{"compound": "aniline adsorbed on graphite(0001)", "system": "coverage 0.77 × 10¹⁴ cm⁻², molecular state", "method": "r²SCAN+rVV10", "minimum nonbonded C(ads)···C(surf) distance [Å]": 3.29}